Q: What does r2SCAN give for Hg$_3$SeTe$_2$ (I-4m2, no. 119) (-2.25% [100] uniaxial strain, lateral dimensions fixed) (remark: without LO-TO splitting)?
A: The highest optical phonon frequency at Γ is 152 1/cm.

Q: What does SevenNet-l3i5 (machine-learned potential) give for Ti$_3$C$_2$Ge MAX phase (+0.8% (0001) biaxial strain)?
A: The atomic volume is 12.6 A^3/atom.

Task: estimate the HSE06 result for cesium hexafluoroaurate(V) (R-3m, no. 166) (-1% (0001) biaxial strain).
Answer: theoretical direct band gap 4.739 eV

Q: What does r2SCAN give for Cd$_2$Sn$_2$P$_3$Sb (C2, no. 5) (+4.5% biaxial (010) strain at constant perpendicular cell length)?
A: The lowest zone-centre optic mode frequency (negative when imaginary) is 54.00 1/cm.